Simulation summary

## Be-substituted wurtzite ZnO (8.33% cation-site substitution), (0001) film, +2% epitaxial strain, one Zn₄₄Be₄O₄₈ SQS supercell
r²SCAN+rVV10 results
mean Bader charge of Zn: 1.29 e
mean Bader charge of Be: 1.77 e
mean Bader charge of O: -1.33 e

## zinc blende ZnO with Mg on 25% of the cation sites, stress-free, one quasi-random Zn36Mg12O48 cell
r²SCAN+rVV10 results
mean Bader charge of Zn: 1.27 e
mean Bader charge of Mg: 1.73 e
mean Bader charge of O: -1.39 e

## Mg-doped rocksalt ZnO with 41.7% of the cation sites substituted, σ = 0, single SQS configuration, Zn₂₈Mg₂₀O₄₈
r²SCAN+rVV10 results
mean Bader charge of Zn: 1.32 e
mean Bader charge of Mg: 1.75 e
mean Bader charge of O: -1.50 e

## B3-type ZnO:In with cation-site occupancies of 4.17% In and 2.08% compensating vacancies, σ = 0, single SQS configuration, Zn₄₅In₂O₄₈
r²SCAN+rVV10 results
mean Bader charge of Zn: 1.28 e
mean Bader charge of In: 1.83 e
mean Bader charge of O: -1.28 e